PET-MAD-S 1.6 (machine-learned potential) predicts that KLiPbN2 in P-4m2 has a formation energy of 0.18 eV/atom.
PBE predicts that SnSi11 in Cm (remark: doubtful: it includes the strain energy of another functional's geometry) has a formation energy of 0.07 eV/atom.
PBE+U predicts that cubic spinel cobalt ferrite has a formation energy of -1.63 eV/atom. In the lab, CoFe2O4 (Fd-3m) shows a formation enthalpy of -1087.4 kJ/mol (298 K).
PBEsol gives CrMn3Zn4 in P4/mmm (remark: not the ground state) a formation energy of 0.17 eV/atom.
rSCAN predicts that WReS2Se2 in P3m1 (remark: doubtful: it includes the strain energy of another functional's geometry) has a formation energy of -0.47 eV/atom.
PET-OMat-S (machine-learned potential) gives W3Mo5N8 in P3m1 a formation energy of -0.42 eV/atom.
PBE+D3 predicts that InGa2SbAs2 in P3m1 has a formation energy of -0.24 eV/atom.
LDA gives WMoAl4 in F222 (remark: doubtful: it includes the strain energy of another functional's geometry) a formation energy of -0.12 eV/atom.
SevenNet-l3i5 (machine-learned potential) predicts that LiBiZr2O6 in P4/mmm has a formation energy of -2.38 eV/atom.
PET-OMat-S (machine-learned potential) gives Fe2IrPt3Ni2 in Pmmm a formation energy of -0.16 eV/atom.
SCAN gives HfVN2 in P4/mmm (spins ferromagnetic) (remark: doubtful) a formation energy of -1.64 eV/atom.
PBEsol gives manganese gallium nitride (Mn3GaN) in Pm-3m a formation energy of -0.42 eV/atom.
LDA gives ScAlN2 in R-3m a formation energy of -2.17 eV/atom.
r²SCAN gives GeIn2S2Te2 in I-4m2 (remark: doubtful: it includes the strain energy of another functional's geometry) a formation energy of -0.26 eV/atom.
SevenNet-0 (machine-learned potential) gives HfZr3N4 in Pm-3m a formation energy of -1.73 eV/atom.
LAK gives AuAg2Cu2In7 in P2 (remark: doubtful: it includes the strain energy of another functional's geometry) a formation energy of 0.04 eV/atom.
PBE predicts that Fe2Ni2N in Cmmm (remark: doubtful: it includes the strain energy of another functional's geometry) has a formation energy of 0.03 eV/atom.
PBEsol predicts that Sn2Ge2Se3Te in P4/mmm has a formation energy of -0.25 eV/atom.
PBE gives ZrCoP in Pnma a formation energy of -1.18 eV/atom.
PET-MAD-S 1.6 (machine-learned potential) gives Hg2Mg4Se3Te3 in P3m1 a formation energy of -0.92 eV/atom.
PBE gives L10 PdZn in P4/mmm a formation energy of -0.55 eV/atom.
PBE+U predicts that EuPdZn in Pnma has a formation energy of -0.59 eV/atom.
PBE predicts that ScInBi2O6 in R3 has a formation energy of -1.87 eV/atom.
LAK gives Sr2RuSnO6 in P4/mmm (remark: doubtful: it includes the strain energy of another functional's geometry) a formation energy of -2.31 eV/atom.